Task: estimate the DFT-LDA result for the (001) facet of bcc vanadium (film thickness 5.9 Å) (remark: doubtful: it includes the strain energy of another functional's geometry).
Answer: specific surface energy 3.06 J/m2
Experiment gives V (bcc, Im-3m) a mean surface energy of 2.5 J/m².

Task: estimate the GGA-PBEsol result for the (101) surface of Ti3Mo2Al (space group P4/mmm) (12.1 Å film).
Answer: specific surface energy 2.57 J/m2

Task: estimate the GGA-PBEsol result for the (100) facet of PtCs₄O₄ (space group I4/m, #87) (film thickness 8.5 Å).
Answer: specific surface energy 0.34 J/m2

Q: What does DFT-LDA give for the (10-10) facet of FeMg₂BaH₈ (space group P-3m1, #164) (film thickness 7.8 Å)?
A: The specific surface energy is 0.61 J/m2.

Task: estimate the HSE result for the (010) facet of ordered Mg₀.₅Cd₀.₅Se (space group Cm, #8) (film thickness 6.4 Å).
Answer: specific surface energy 0.42 J/m2

Task: estimate the r²SCAN result for the (11-20) facet of AcCsS₂ (space group R3m, #160) (film thickness 6.6 Å).
Answer: specific surface energy 0.64 J/m2

Q: What does HISS give for the (010) facet of Al₄Ni₄CoTi (space group Cm, #8) (film thickness 8.1 Å) (remark: doubtful: it includes the strain energy of another functional's geometry)?
A: The specific surface energy is 1.93 J/m2.

Task: estimate the MACE-MPA-0 (machine-learned potential) result for the (001) facet of AlTa₂ (space group I4₁/amd, #141) (film thickness 12.9 Å).
Answer: specific surface energy 1.72 J/m2

Q: What does HSE give for the (110) facet of Nb₂TaTiN₄ (space group P4mm, #99) (film thickness 10.8 Å) (remark: doubtful: it includes the strain energy of another functional's geometry)?
A: The specific surface energy is 1.30 J/m2.

Task: estimate the PET-OMat-S (machine-learned potential) result for the (11-20) facet of GaYSe₂ (space group R-3m, #166) (film thickness 4.0 Å).
Answer: specific surface energy 0.40 J/m2

Q: What does HSE12s give for the (110) facet of Fe₄Ge (space group I4/m, #87) (film thickness 8.7 Å) (remark: doubtful: it includes the strain energy of another functional's geometry)?
A: The specific surface energy is 2.11 J/m2.

Q: What does PET-OMAD-S (machine-learned potential) give for the (010) surface of In2AlBSb4 (space group Cm) (6.4 Å film)?
A: The specific surface energy is 0.41 J/m2.

Task: estimate the r²SCAN+D3(BJ) result for the (100) facet of RuZr₂Ge₂ (space group P4/mbm, #127) (film thickness 16.1 Å).
Answer: specific surface energy 2.35 J/m2

Q: What does PET-OMat-S (machine-learned potential) give for the (100) facet of FeMnYSi₂ (space group I-4m2, #119) (film thickness 5.8 Å)?
A: The specific surface energy is 1.92 J/m2.

Task: estimate the r²SCAN+SOC result for the (110) facet of OsTaSb (space group F-43m, #216) (film thickness 6.5 Å) (remark: doubtful: it includes the strain energy of another functional's geometry).
Answer: specific surface energy 2.15 J/m2

Task: estimate the MACE-MPA-0 (machine-learned potential) result for the (010) facet of AgScTe₂O₈ (space group Cmmm, #65) (film thickness 3.6 Å).
Answer: specific surface energy 0.36 J/m2

Q: What does r²SCAN+SOC give for the (11-20) facet of GaAuZr (space group P6₃mc, #186) (film thickness 4.4 Å) (remark: doubtful: it includes the strain energy of another functional's geometry)?
A: The specific surface energy is 1.64 J/m2.

Q: What does r²SCAN give for the (100) facet of In₃Rh₇ (space group C2/m, #12) (film thickness 13.7 Å)?
A: The specific surface energy is 1.59 J/m2.

Q: What does PET-OMat-S (machine-learned potential) give for the (100) surface of Ba2Sr8Mg (space group C2/m) (8.3 Å film)?
A: The specific surface energy is 0.30 J/m2.

Q: What does r²SCAN+D4+SOC give for the (110) facet of La₂Sb (space group Pnma, #62) (film thickness 8.1 Å) (remark: doubtful: it includes the strain energy of another functional's geometry)?
A: The specific surface energy is 0.86 J/m2.

Q: What does r²SCAN+SOC give for the (110) facet of Ir₅MoTi₄ (space group P4/mmm, #123) (film thickness 8.1 Å) (remark: doubtful: it includes the strain energy of another functional's geometry)?
A: The specific surface energy is 2.56 J/m2.

Task: estimate the GGA-PBEsol result for the (11-20) facet of Ni₃CaSr (space group P3m1, #156) (film thickness 6.0 Å).
Answer: specific surface energy 1.10 J/m2

Task: estimate the TM result for the (010) facet of BiRhSr (space group P2₁/m, #11) (film thickness 11.3 Å) (remark: doubtful: it includes the strain energy of another functional's geometry).
Answer: specific surface energy 1.01 J/m2

Task: estimate the HSE result for the (110) surface of Ti2GaGe3 (space group Amm2) (7.7 Å film) (remark: doubtful: it includes the strain energy of another functional's geometry).
Answer: specific surface energy 1.38 J/m2

Q: What does GGA-PBEsol give for the (100) facet of Au₄Ba₃ (space group Immm, #71) (film thickness 10.9 Å)?
A: The specific surface energy is 0.70 J/m2.

Q: What does HSE give for the (10-10) facet of MoTiSi (space group P-62m, #189) (film thickness 17.8 Å) (remark: doubtful: it includes the strain energy of another functional's geometry)?
A: The specific surface energy is 2.55 J/m2.

Task: estimate the r²SCAN result for the (10-10) facet of Zr₃Sc₂N₄ (space group P-3m1, #164) (film thickness 5.6 Å).
Answer: specific surface energy 2.59 J/m2

Task: estimate the GGA-PBEsol result for the (100) surface of RbKMgH4 (space group I4mm) (6.1 Å film).
Answer: specific surface energy 0.38 J/m2

Q: What does EAM (force field) give for the (100) facet of Au₂Pd₆Zr (space group C2/m, #12) (film thickness 12.6 Å)?
A: The specific surface energy is 1.54 J/m2.

Q: What does vdW-DF-C09 give for the (010) facet of RuTi₃Zr₂N₆ (space group C2/m, #12) (film thickness 9.2 Å) (remark: doubtful: it includes the strain energy of another functional's geometry)?
A: The specific surface energy is 2.90 J/m2.

Q: What does MS0 give for the (010) surface of Cu2SiS3 (space group Imm2) (10.8 Å film) (remark: doubtful: it includes the strain energy of another functional's geometry)?
A: The specific surface energy is 0.23 J/m2.

Task: estimate the MACE-MPA-0 (machine-learned potential) result for the (100) surface of Sc2ZrO (space group Cmmm) (7.2 Å film).
Answer: specific surface energy 1.14 J/m2